Task: estimate the DFT (PBEsol) result for K2HgSiTe4 in I-42m, tetragonal (uniaxial ε_[001] = +1.5%, ε_⊥ = 0).
Answer: effective mass of electrons 0.31 m₀

Task: estimate the DFT (r2SCAN) result for LaAlP2O6 in R-3m, rhombohedral (at the lattice parameters of LaAlB2O6) (remark: doubtful).
Answer: effective mass of electrons 7.04 m₀

Task: estimate the AK13 result for WSe2 in P-6m2, hexagonal (P = 4 GPa).
Answer: effective mass of electrons 0.62 m₀

Q: What does GLLB-SC give for V2O5 in Pbam, orthorhombic?
A: The effective mass of electrons is 1.25 m₀.

Task: estimate the DFT (PBEsol) result for InGaMgO4 in R3m, rhombohedral (-1.6% (0001) biaxial strain).
Answer: effective mass of electrons 0.25 m₀

Q: What does DFT (PBEsol) give for Mg2SiGeP2As2 in P1 (P1 order with 58% unlike pairs) (remark: doubtful)?
A: The effective mass of electrons is 0.55 m₀.

Q: What does MS2 give for FrCrTe2 in R-3m?
A: The effective mass of electrons is 0.31 m₀.

Q: What does DFT (PBEsol) give for CsMg3ZnPAs2 in Pmm2, orthorhombic ((010) in-plane biaxial strain of -1.5%, no out-of-plane cell relaxation)?
A: The effective mass of electrons is 0.30 m₀.

Q: What does HSE06+D3(BJ) give for CH3F in P21/c, monoclinic (P = 4 GPa) (remark: doubtful: the cells may differ in a second way, such as a distortion that only some of them made, so their differences needn't come from the stated change)?
A: The effective mass of electrons is 0.92 m₀.

Q: What does SG4 give for LiTaRuSi in F-43m?
A: The effective mass of electrons is 0.35 m₀.

Task: estimate the r2SCAN+D3(BJ) result for MoH3F3 in R3m, rhombohedral (P = 12 GPa).
Answer: effective mass of electrons 2.77 m₀

Q: What does DFT (r2SCAN) give for PbCd2ZnSe4 in P1, triclinic?
A: The effective mass of electrons is 0.41 m₀.

Task: estimate the HSE06+D3 result for Hf2SnS2Se4 in P3m1, trigonal (P = 1 GPa).
Answer: effective mass of electrons 0.43 m₀

Q: What does DFT (PBEsol) give for CsInSe3 in Cc, monoclinic?
A: The effective mass of electrons is 0.61 m₀.

Task: estimate the r2SCAN+D3(BJ) result for Nb2Re2S7Te in Pm (+1% uniaxial strain along [010]) (remark: doubtful: two programs disagree under rVV10).
Answer: effective mass of electrons 1.84 m₀

Task: estimate the r2SCAN+rVV10 result for C24H16N2 in P21/c, monoclinic.
Answer: effective mass of electrons 3.69 m₀

Q: What does r2SCAN+D3(BJ) give for C8H5ClAs4 in P-1, triclinic (remark: doubtful)?
A: The effective mass of electrons is 1.98 m₀.

Q: What does DFT (LDA) give for C4H5BrClN3 in P-1, triclinic (P = 0.5 GPa)?
A: The effective mass of electrons is 3.72 m₀.

Q: What does DFT (LDA) give for HfS3 in P21/m, monoclinic (uniaxial strain ∥ [100]: +3%)?
A: The effective mass of electrons is 0.57 m₀.

Task: estimate the HSE06+D3 result for ordered Al0.5Ga0.5Se in Cm, monoclinic (remark: doubtful).
Answer: effective mass of electrons 0.45 m₀

Q: What does hybrid DFT (HSE06) give for a nanosheet of ordered GeSe0.5Te0.5 (uniaxial strain of +1.5% parallel to the shortest primitive vector)?
A: The effective mass of electrons is 0.10 m₀.

Task: estimate the DFT (r2SCAN) result for Cs3K2AuBi2 in R-3m (+3.6% shear strain between [0001] and [11-20]).
Answer: effective mass of electrons 0.18 m₀

Q: What does DFT (PBEsol) give for SnSeO in P31, trigonal (+1% (0001) biaxial strain)?
A: The effective mass of electrons is 0.24 m₀.

Q: What does r2SCAN+D3(BJ) give for WSSe in Pm, monoclinic (uniaxial ε_[001] = +2.25%, ε_⊥ = 0)?
A: The effective mass of electrons is 0.48 m₀.

Q: What does DFT (PBEsol) give for Pb2MgS3 in I4/mmm, tetragonal (at the lattice parameters of Pb2CdS3)?
A: The effective mass of electrons is 0.19 m₀.

Task: estimate the DFT (PBEsol) result for Cs2NiTe2 in C2/m, monoclinic.
Answer: effective mass of electrons 0.75 m₀

Task: estimate the r2SCAN+rVV10 result for Sn4Cd4Te3Se5 in Cmm2, orthorhombic.
Answer: effective mass of electrons 0.24 m₀

Q: What does DFT (r2SCAN) give for CsAlAsH in P3m1, trigonal (+2.4% (0001) biaxial strain)?
A: The effective mass of electrons is 0.19 m₀.

Task: estimate the DFT (r2SCAN) result for Pb4S2SeTe in I-42m, tetragonal.
Answer: effective mass of electrons 0.41 m₀

Q: What does vdW-DF2 give for Ag6AsPS6 in R3?
A: The effective mass of electrons is 0.53 m₀.

Q: What does DFT (PBEsol) give for LiHg2TlS4 in I-42m, tetragonal?
A: The effective mass of electrons is 0.09 m₀.

Task: estimate the DFT (PBEsol) result for GaAl3P2Sb2 in Amm2.
Answer: effective mass of electrons 0.13 m₀